Simulation summary

- Zr$_2$Pd$_9$Ag (space group P4/mmm), Zn substitutional on Pd (site 3 of 4), 1 in 18: r²SCAN mean density of states in a window of roughly ±0.4 eV centred on E$_F$ 0.340 states/eV per atom
- Nb$_2$WAlC$_2$ (space group P6$_3$mc), Sn substitutional on Al, 1 in 8: vdW-DF-cx mean density of states in a window of roughly ±0.4 eV centred on E$_F$ 0.426 states/eV per atom
- MgHfPd2 (space group Cmmm): HSE mean density of states in a window of roughly ±0.4 eV centred on E$_F$ 0.440 states/eV per atom
- Sc$_3$CoCu$_2$ (space group Cmmm): HSE mean density of states in a window of roughly ±0.4 eV centred on E$_F$ 0.587 states/eV per atom, maximum local spin moment 1.649 μB
- TiHfTaSe6 (space group P3m1), neutral Se vacancy (site 4 of 6), 36-atom cell: r2SCAN-L mean density of states in a window of roughly ±0.4 eV centred on E$_F$ 0.307 states/eV per atom
- Sr2Zn4AlGe3 (space group P-4m2), neutral B interstitial, 30-atom cell: HISS mean density of states in a window of roughly ±0.4 eV centred on E$_F$ 0.176 states/eV per atom
- Ca$_3$CoIn$_3$Sn$_2$ (space group P$\bar{6}$2m), neutral Sn-on-Ca antisite, 27-atom cell: GGA-PBEsol mean density of states in a window of roughly ±0.4 eV centred on E$_F$ 0.406 states/eV per atom
- Y$_2$IrRh (space group P4/mmm), Pt substitutional on Rh, 1 in 8: r²SCAN mean density of states in a window of roughly ±0.4 eV centred on E$_F$ 0.406 states/eV per atom
- LaRuIn$_5$ (space group P4/mmm), neutral missing La atom, 28-atom cell: r2SCAN+SOC mean density of states in a window of roughly ±0.4 eV centred on E$_F$ 0.517 states/eV per atom
- MgLa$_3$Bi$_5$ (space group P6$_3$/mcm), Cd substitutional on Bi (8-fold site), 1 in 20: GGA-PBEsol mean density of states in a window of roughly ±0.4 eV centred on E$_F$ 0.537 states/eV per atom
- PdAg$_3$ (space group P6$_3$/mmc): r²SCAN mean density of states in a window of roughly ±0.4 eV centred on E$_F$ 0.265 states/eV per atom
- Sc5Si2Te (space group Fmmm), neutral Te-on-Sc antisite (9-fold site), 32-atom cell: LDA mean density of states in a window of roughly ±0.4 eV centred on E$_F$ 1.110 states/eV per atom
- Mg$_5$Zn (space group Pmmm), Al substitutional on Zn, 1 in 12: HSE12s mean density of states in a window of roughly ±0.4 eV centred on E$_F$ 0.345 states/eV per atom
- PbSnS$_2$ (space group P3m1), neutral H interstitial defect, 36-atom cell: r2SCAN+rVV10 mean density of states in a window of roughly ±0.4 eV centred on E$_F$ 0.163 states/eV per atom
- MnPd$_5$S (space group P4/mmm), vanadium substitutional on Mn, 1 in 4: GGA-PBEsol mean density of states in a window of roughly ±0.4 eV centred on E$_F$ 0.548 states/eV per atom, spin polarization near the Fermi level 23.59 %, net spin magnetic moment per cell 15.27 μB, maximum local spin moment 4.145 μB
- Ta2WVS8 (space group P-6m2), Bi substituting for Ta, 1 in 6: GGA-PBEsol mean density of states in a window of roughly ±0.4 eV centred on E$_F$ 0.408 states/eV per atom, spin polarization near the Fermi level -8.92 %, maximum local spin moment 0.964 μB